Simulation summary

optB88-vdW//PBE0-D3(BJ) run on the gas-phase reaction Al(N(CH3)2)2(CH3O) → AlH(N(CH3)2)(CH3O) + CH3NCH2 (remark: not checked against measurements) finished: reaction enthalpy at 298 K = 149.2 kJ/mol
RPBE//r2SCAN+rVV10 run on otherwise H-covered Si(001)-2×1, reaction SnCl2(g) → SnCl2* (addition to dangling bonds; the Sn atom bridges the two sites) at the two atoms of one dimer (bare Si and bare Si), 2.36 nm² cell (remark: not checked against measurements; one of the step's bonds has already formed) finished: adsorption energy before reaction (negative if bound) = -0.31 eV
r2SCAN-D4//ωB97X-D3(BJ) run on intermediate in the gas-phase addition of BH₃ to VOCl₃ to form VH(BH₂O)Cl₃, singlet, with both the reactant and the product bonds (remark: not checked against measurements) finished: enthalpy at 298 K relative to the separated reactants = -52.7 kJ/mol
r2SCAN meta-GGA run on amorphous InGaZnO₄ quenched at 270 K/ps, Zn atom (bonded to 4 O; 3.88 Å from the defect) at an O vacancy holding one H (charge -1; as H on metal; the missing O was bonded to 1 In, 1 Ga and 1 Zn; nearest metals Zn at 1.6 Å, In at 2.0 Å, Ga at 2.5 Å, Zn at 3.1 Å and Zn at 3.5 Å) (remark: such values missed their lab check; a learned potential made the glass; it may ionize in a larger cell; metals trap two of the electrons, and in HSE06 such forms are almost never as stable as charge +1; includes a lasting rearrangement of the glass; the sign means little, as η is near 1) finished: quadrupole coupling C_Q of ⁶⁷Zn = 29.5 MHz, field-gradient asymmetry η = 0.94